C28H12F4N4O2S2 (space group P-1, No. 2), at 4 GPa; r2SCAN+D3(BJ); wavenumber of the lowest-lying optical phonon at the Brillouin zone centre (negative if imaginary) 62.29 cm^-1
spinel magnesium orthogermanate, at 7.5 GPa; HSE06; cell parameter a 8.137 angstrom; density 4.567 g cm⁻³; average nearest-neighbor distance ⟨dNN⟩ 1.840 angstrom; shortest bond length from O to its first coordination sphere 1.762 angstrom; longest O bond length in the first coordination shell 1.762 angstrom; relative volume change -3.775 %; vs experiment: Mg2GeO4 (spinel, Fd-3m) at ambient pressure: a = 8.255 Å, density = 4.389 g/cm³ (single crystal, 298 K)
manganese tetraboride (space group Pnnm, No. 58), -0.75% uniaxial strain along [001]; PBEsol+DMFT; maximum dynamically screened moment of a d shell in the paramagnetic state 0.423 Bohr magnetons; maximum instantaneous local moment of a d shell 1.787 Bohr magnetons; quasi-particle mass in units of the bare band mass 1.773
Cd2Pb3S3Se2 (space group R-3m, No. 166); r²SCAN; onset energy of strong light absorption (abs. coeff. 10/μm) 2.019 eV; spectral reflectance at 589 nm 43.42 %; index of refraction n for 589 nm light 4.745; Im(ñ) at 589 nm 0.734; index of refraction n for 193 nm light 1.088; Im(ñ) at 193 nm 1.678